Simulation summary

r2SCAN+D3(BJ) gives the tetragonal Al₂GaN₃ (100) surface [I4̄m2] (thickness t = 4.7 Å) an IP of 5.45 eV.
AM05 gives the tetragonal ordered In₀.₈Ga₀.₂As₀.₄Sb₀.₆ (100) surface [I4̄m2] (thickness t = 4.4 Å) an IP of 4.56 eV.
LDA gives the (100) surface of AgGaO2 [Pna21] (13.6 Å film) an IP of 5.87 eV.
PBEsol gives the monoclinic O₆SrV₂ (001) surface [C2/c] (thickness t = 8.4 Å) an IP of 6.64 eV.
HSE06 predicts that the rhombohedral ordered Cd₀.₄Hg₀.₆S₀.₄Te₀.₆ (112̄0) surface [R3m] (thickness t = 6.6 Å) has an IP of 5.67 eV.
PBEsol predicts that the monoclinic AgGaSTe (010) surface [Cc] (thickness t = 8.4 Å) has an IP of 5.36 eV.
HSEsol predicts that the trigonal GaIO₆Pb (112̄0) surface [P312] (thickness t = 10.3 Å) has an IP of 8.13 eV.
r²SCAN gives the InLiO₆Si₂ clinopyroxene (001) surface (thickness t = 5.1 Å) an IP of 6.23 eV.
r²SCAN gives the orthorhombic ordered In₀.₂Ga₀.₂Al₀.₆Sb (010) surface [Imm2] (thickness t = 6.6 Å) an IP of 4.92 eV.
LDA gives the pyrite-type FeTe₂ (001) surface (thickness t = 15.4 Å) an IP of 4.86 eV.
r²SCAN gives a sheet of Zr3TiS4Se4 (remark: doubtful) an IP of 5.85 eV.
r²SCAN predicts that the tetragonal ordered Si₀.₅Sn₀.₅ (001) surface [P4₃22] (film thickness: 11.9 Å, termination: H) has an IP of 4.93 eV.
rMS-RPBEl predicts that the monoclinic Ca₂N₅W₂ (110) surface [C2/m] (thickness t = 14.0 Å) has an IP of 1.62 eV.
PBEsol gives a thin (112̄0)-oriented layer of RbS₂Sc (approx. thickness 10 Å, K instead of the outermost Rb) an IP of 4.40 eV.
HSEsol gives a 2D sheet of rhombohedral HfS₃Se₃Sn₂ [R3] (3 monolayers) (remark: doubtful) an IP of 6.34 eV.
BEEF-vdW gives the monoclinic Ca₂O₈Ti₃ (110) surface [C2/m] (thickness t = 5.2 Å) an IP of 6.92 eV.